crystal  symmetry  case  theory  calculated smallest valence-to-conduction band gap at the same k-point [eV]
orthorhombic HfTiSi₂O₈  Immm, No. 71  (010) facet, slab thickness = 9.4 Å  DFT-HSE06  2.523
orthorhombic ordered Sn₀.₂₅Si₀.₇₅  Pmmn, No. 59  (100) facet, 12.1 Å slab, dangling bonds saturated with H  HISS+SOC  1.892
rhombohedral Sr₂BiI  R-3m, No. 166  (11-20) facet, slab thickness = 9.7 Å  DFT-HSE06  1.277
trigonal PbVAsO₆  P312, No. 149  (11-20) facet, slab thickness = 7.5 Å  HISS+SOC  3.686